amorphous Si3N4 with 4.3 NH2 and 4.3 NH per nm², reaction N-H* + Ir(MeCp)(chd) → N-Ir(chd)* + MeCpH (Ir(MeCp)(chd) = (1,3-cyclohexadiene)(methylcyclopentadienyl)iridium), 1.16 nm² cell by r2SCAN+rVV10 (remark: includes a surface proton's move; its edge-sharing tetrahedra may be unusually reactive; one patch of a glass that a learned potential made; the slab has a lower form) -> r(Ir–N) for the bond formed, product structure 2.20 Å